[DFT-r2SCAN] Sc3Pd5 [Cmmm, orthorhombic]: net magnetization = 0.00 Bohr magnetons per atom
[DFT-r2SCAN] PdSnF6 [R-3, rhombohedral]: net magnetization = 0.00 Bohr magnetons per atom
[r²SCAN+rVV10] Rb3SeS2 [P-62m, hexagonal]: net magnetization = 0.00 Bohr magnetons per atom
[DFT-r2SCAN] La2IrCu3 [R-3m, rhombohedral]: net magnetization = 0.00 Bohr magnetons per atom
[DFT-r2SCAN] Ba3IrN3 [P63/m, hexagonal]: net magnetization = 0.00 Bohr magnetons per atom
[DFT-r2SCAN] Y2RuOs3 [P63/mmc]: net magnetization = 0.00 Bohr magnetons per atom
[DFT-HSE06] ordered ZnTe0.5S0.5 [Cm, monoclinic]: net magnetization = 0.00 Bohr magnetons per atom
[DFT-r2SCAN] Sc2Cu17 [R-3m, rhombohedral]: net magnetization = 0.00 Bohr magnetons per atom
[DFT-r2SCAN] Li8PbO6 [R-3, rhombohedral]: net magnetization = 0.00 Bohr magnetons per atom
[r²SCAN+rVV10] NaAsS2 [P21/c]: net magnetization = 0.00 Bohr magnetons per atom
[DFT-PBEsol] Ti2GaN MAX phase: net magnetization = 0.00 Bohr magnetons per atom
[DFT-r2SCAN] MgMn2Sb2 [P-3m1, trigonal]: net magnetization = 0.00 Bohr magnetons per atom
[DFT-r2SCAN] YAuZn4 [P-6m2, hexagonal]: net magnetization = 0.00 Bohr magnetons per atom
[DFT-r2SCAN] Fe5Pd [P4/mmm, tetragonal] (remark: the magnetic order is undecided): net magnetization = 2.41 Bohr magnetons per atom
[r²SCAN+rVV10] SbS2 [C2/m, monoclinic]: net magnetization = 0.00 Bohr magnetons per atom
[optB86b-vdW] Sn5Se6 [C2/m]: net magnetization = 0.00 Bohr magnetons per atom
[DFT-r2SCAN] ordered Hf0.75Zr0.25 [P63/mmc, hexagonal]: net magnetization = 0.00 Bohr magnetons per atom
[DFT-r2SCAN] Sr6N3ClF2 [P-3m1, trigonal]: net magnetization = 0.00 Bohr magnetons per atom
[r²SCAN+U] BaGa2O(AsO4)2 [C2, monoclinic]: net magnetization = 0.00 Bohr magnetons per atom
[DFT-r2SCAN] MnGaSn [I4/mmm, tetragonal] (remark: the magnetic order is undecided): net magnetization = 0.00 Bohr magnetons per atom
[revTPSS] CoIn [P6/mmm, hexagonal]: net magnetization = 0.00 Bohr magnetons per atom
[DFT-r2SCAN] Na2LiUO4 [I4/mmm, tetragonal]: net magnetization = 0.00 Bohr magnetons per atom
[r²SCANh] Y2O2(O2) [P-3m1, trigonal]: net magnetization = 0.00 Bohr magnetons per atom
[r²SCAN+rVV10] CaPdBi2 [P4/nmm]: net magnetization = 0.00 Bohr magnetons per atom